Calculated properties

formula  symmetry  system  theory  remark  result
intermetallic InBi  No. 87  neutral In on the Bi site (In_Bi), calculated in a cell of 24 atoms  DFT (PBEsol)  -  N(E) within ~0.4 eV of EF 0.523 states/eV per atom
hafnium titanium carbide (HfTi3C2)  No. 194  neutral C self-interstitial (C_i), calculated in a cell of 48 atoms  r2SCAN meta-GGA  doubtful: the cells may differ in a second way, such as a distortion that only some of them made, so their differences needn't come from the stated change  N(E) within ~0.4 eV of EF 0.536 states/eV per atom
intermetallic Zn5IrPd10  No. 71  -  r2SCAN meta-GGA  -  N(E) within ~0.4 eV of EF 0.725 states/eV per atom
Hf2Mo3Si  P63/mmc  neutral Mo vacancy, 36-atom cell  OFR2  -  N(E) within ~0.4 eV of EF 0.761 states/eV per atom
intermetallic TiNbAl3Pt3  No. 25  -  DFT (PBEsol)  -  N(E) within ~0.4 eV of EF 0.647 states/eV per atom; G_Hill 80.37 GPa; Hill-averaged Young's modulus 209.2 GPa; highest phonon frequency at q = 0 for the cell used in the calculation 340.5 cm^-1; enthalpy of mixing ΔH_mix from the Pmmn end members Nb2Al3Pt3 and Ti2Al3Pt3 0.265 meV/atom; νH 0.302
Ge3Si3C4  No. 44  In-on-Ge substitution (In_Ge) (site 1 of 3), substituted fraction x = 1/15  GFN1-xTB (tight binding)  -  N(E) within ~0.4 eV of EF 0.127 states/eV per atom
titanium tantalum aluminum nitride (Ti3TaAl2N2)  No. 156  neutral missing Al atom (v_Al) (next to 6 Al and 6 Ti), calculated in a cell of 32 atoms  r2SCAN meta-GGA  -  N(E) within ~0.4 eV of EF 0.509 states/eV per atom
intermetallic Hf2Ti2NiPd  No. 31  -  HSE06 hybrid DFT  -  N(E) within ~0.4 eV of EF 0.552 states/eV per atom
intermetallic Ca5Cu2In  No. 69  neutral In on the Ca site (In_Ca) (14-fold site), calculated in a cell of 32 atoms  r2SCAN meta-GGA  -  N(E) within ~0.4 eV of EF 0.638 states/eV per atom
scandium silicide (Sc3Si5)  No. 157  -  HSE06 hybrid DFT  -  N(E) within ~0.4 eV of EF 0.307 states/eV per atom
MgTb  Pm-3m  Mn substituting for Mg, 12.5% Mn  r2SCAN meta-GGA  -  N(E) within ~0.4 eV of EF 2.139 states/eV per atom; DOS spin polarization near EF -58.44 %; net spin magnetisation per cell 56.12 μ_B; largest atomic spin magnetic moment 6.128 μ_B
Ti3VSi2Ge2  Pmmm  neutral Ti vacancy (site 3 of 3), 32-atom cell  r2SCAN+SOC  -  N(E) within ~0.4 eV of EF 0.609 states/eV per atom
palladium tungsten phosphide (PdWP2)  No. 194  -  r2SCAN+SOC  -  N(E) within ~0.4 eV of EF 0.263 states/eV per atom
Nb5WC2N4  No. 156  P-on-N substitution (P_N) (site 4 of 4), substituted fraction x = 1/16  OFR2  -  N(E) within ~0.4 eV of EF 0.308 states/eV per atom
intermetallic Ca3Mg4  No. 176  -  r2SCAN+D3(BJ)  -  N(E) within ~0.4 eV of EF 0.732 states/eV per atom
intermetallic RuCo2Cu  No. 160  -  r2SCAN meta-GGA  -  N(E) within ~0.4 eV of EF 0.862 states/eV per atom; DOS spin polarization near EF -23.79 %; largest atomic spin magnetic moment 2.019 μ_B